Simulation summary

ordered InP₀.₅As₀.₅ [P4̄m2, #115] by B3PW91 -> computed smallest direct gap 0.824 eV